- non-crystalline SiO2 with 4.1 surface OH per nm², reaction OH* + aniline → NHPh* + H2O (surface group's replacement), surface supercell of 1.45 nm²: RPBE//r2SCAN+rVV10 (remark: not checked against measurements; a higher saddle may lie on the way; one patch of a glass that a learned potential made) activation energy from the adsorbed state 1.45 eV, transition state energy with respect to the isolated reactants 1.60 eV, ΔE‡_rev (adsorbed products) 1.03 eV, overall energy barrier including desorption (largest rise from any state to a later one) 1.60 eV
- clean (001) surface of silicon with 2×1 periodicity, reaction Ge2H6(g) → Ge2H5* + H* (dissociative adsorption) at the two atoms of one dimer (bare Si and bare Si), surface supercell of 2.36 nm²: rev-vdW-DF2//r2SCAN+rVV10 (remark: r2SCAN+rVV10 missed its lab check on barriers) activation energy from the adsorbed state 0.32 eV, transition state energy with respect to the isolated reactants -0.36 eV, energy barrier of the reverse step 2.19 eV, overall activation energy, largest rise from any state to a later one 0.32 eV